Formula, System, Theory, Remark, Result
glassy LaAlO3, "reaction Al-O + HF → Al-F + H-O of one molecule with one Al-O bond, at one 1.76 Å bond picked for a low transition state, with the attacked Al bonded to 4 O, and the leaving O to 1 Al and 3 La at angles of 84°, 123° and 131° to the bond", r2SCAN on r2SCAN+rVV10 geometries, the same calculation in r2SCAN+rVV10 missed its lab check on reaction energies; a learned potential made the glass; other bonds change too; the search is unsure in glasses with a metal; the molecule falls apart with no barrier; the attacked bond doesn't fully break, "net reaction energy E_rxn (reference: molecule in vacuum and empty glass matrix, negative values favorable) -1.83 eV"
otherwise clean GaP(110), "reaction PH2* + H* → PH* + H2(g) (elimination from an adsorbed fragment; the group's H leaves with the other site's H, and its P atom bonds to that site) at two bonded surface atoms (Ga-PH2 and P-H), 1.25 nm² cell", RPBE//r2SCAN+rVV10, not checked against measurements; the surface rearranged as it relaxed, "reaction energy ΔE with the products at infinite separation 0.91 eV; reaction energy to the adsorbed products, before desorption 0.95 eV; ΔE_des (gaseous product) -0.04 eV"